Q: What does r2SCAN+rVV10 give for the reaction Ni(NMe2)* + Cl* + HNMe2(g) → Ni(NMe2)2* + HCl(g) at a top Ni atom (originally bonded to 5 Cl) on (10-14) NiCl2 surface (1.44 nm² cell) (remark: not checked against measurements)?
A: The ligand uptake energy (negative = exothermic) is 0.90 eV.